DFT results

Sr₂MgS₃ [P3̄m1, #164]; DFT-r2SCAN; volume 24 Å³ per atom
Mg2Sc2Cu [I4/mmm], -1.5% uniaxial strain along [100]; DFT-r2SCAN; lowest optical phonon at the zone centre (negative if imaginary) 125.6 cm⁻¹
AgZnInSe3 [Cm]; DFT (LDA) (remark: doubtful: it includes the strain energy of another functional's geometry); formation energy -0.4 eV per atom
Ti2BTe [R-3m], on the lattice of Hf2BTe; LDA (VWN); density of states within about 0.2 eV of the Fermi level 0.790 states/eV per atom; mean Fermi velocity 2.762 10⁵ m/s
Ni₃IrCo₄ [C222, #21]; PET-OMat-S (machine-learned potential); transverse speed of sound in a polycrystal 2.970 km/s; elastic Debye temperature 437.1 K
Zr₄C₃O [Pm3̄m, #221]; DFT-PBEsol; bulk modulus 239 GPa
MgCd2HgS4 [Pm], -2.4% uniaxial strain along [001]; DFT-PBEsol; energy relative to the unstrained cell 2.019 meV/atom; uniaxial stress, positive in tension -1.082 GPa
ZnHgWO₄ [Cc, #9]; mTASK (remark: doubtful); hole mass (harmonic mean over directions) 0.924 m_e